{"formula": "trigonal Cs6OTe2", "sg": "P-3m1, No. 164", "xc": "DFT-r2SCAN", "m_e* [m_e]": 0.38}
{"formula": "orthorhombic Al2NP", "sg": "Pmc2_1, No. 26", "xc": "DFT-PBEsol", "m_e* [m_e]": 0.24}
{"formula": "rhombohedral CdAlPS", "sg": "R3m, No. 160", "xc": "DFT-r2SCAN", "m_e* [m_e]": 0.20}
{"formula": "rhombohedral Mg3Sb2O8", "sg": "R-3m, No. 166", "xc": "r²SCAN+rVV10", "m_e* [m_e]": 0.33}
{"formula": "monoclinic Bi4SeS3Te2", "sg": "Pm, No. 6", "xc": "r²SCAN+D3(BJ)", "m_e* [m_e]": 0.18}
{"formula": "monoclinic ZnGaAlS2O2", "sg": "C2, No. 5", "xc": "r²SCAN+D3(BJ)", "m_e* [m_e]": 0.31}
{"formula": "monoclinic MgZn3SeTe2S", "sg": "Pm, No. 6", "xc": "DFT-PBEsol", "remark": "doubtful: the gap is so narrow that the bands may be inverted", "m_e* [m_e]": 0.10}
{"formula": "monoclinic Bi2Sb2S2Te3Se", "sg": "Cm, No. 8", "xc": "optB86b-vdW", "m_e* [m_e]": 0.14}
{"formula": "tetragonal Cs2SnCl5Br", "sg": "I4mm, No. 107", "xc": "DFT (LDA)", "m_e* [m_e]": 0.51}
{"formula": "BaPb3F8", "sg": "Pm-3m", "xc": "DFT-r2SCAN", "m_e* [m_e]": 1.04}
{"formula": "tetragonal Zn4S3Te", "sg": "I-42m, No. 121", "xc": "DFT-PBEsol", "m_e* [m_e]": 0.15}
{"formula": "tetragonal CdIn2SiAs4", "sg": "I-42m, No. 121", "xc": "SG4", "remark": "doubtful: the gap is so narrow that the bands may be inverted", "m_e* [m_e]": 0.02}
{"formula": "YAgTeSe", "sg": "Cmm2", "xc": "optB88-vdW", "m_e* [m_e]": 0.36}
{"formula": "MgZn3Se4", "sg": "P-4m2", "xc": "DFT-r2SCAN", "m_e* [m_e]": 0.15}
{"formula": "cubic RbBaAs", "sg": "F-43m, No. 216", "xc": "DFT-PBEsol", "m_e* [m_e]": 0.23}
{"formula": "orthorhombic Li2GeSe2Te", "sg": "Imm2, No. 44", "xc": "DFT-r2SCAN", "m_e* [m_e]": 0.32}
{"formula": "trigonal Ba2MgS3", "sg": "P-3m1, No. 164", "xc": "DFT-PBEsol", "m_e* [m_e]": 0.43}
{"formula": "rhombohedral MgGa2HfO6", "sg": "R3, No. 146", "xc": "EV93", "m_e* [m_e]": 0.40}
{"formula": "tetragonal Rb2SrCdAs2", "sg": "P-4m2, No. 115", "xc": "DFT-PBEsol", "m_e* [m_e]": 0.10}
{"formula": "monoclinic AlGa3SbAs3", "sg": "Pm, No. 6", "xc": "DFT-HSE06", "m_e* [m_e]": 0.11}
{"formula": "HgCd3Se2Te2", "sg": "Cmm2", "xc": "DFT-r2SCAN", "m_e* [m_e]": 0.05}
{"formula": "rhombohedral Lu2ZnTiO6", "sg": "R-3, No. 148", "xc": "DFT-HSE06", "remark": "doubtful", "m_e* [m_e]": 1.75}
{"formula": "rhombohedral ScGaN2", "sg": "R-3m, No. 166", "case": "on the lattice of ScInN2", "xc": "DFT-PBEsol", "m_e* [m_e]": 0.31}
{"formula": "trigonal YAgS2", "sg": "P-3m1, No. 164", "xc": "DFT (LDA)", "m_e* [m_e]": 0.34}